PtRhTe4 [C2/m]
functional: PBE+D3(BJ)
average distance d_avg from Rh to the 6 nearest atoms: 2.649 Å
average distance d_avg from Pt to the 6 nearest atoms: 2.694 Å

YNiRh4 [Cmmm]
functional: DFT (PBEsol)
average distance d_avg from Rh to the 6 nearest atoms: 2.568 Å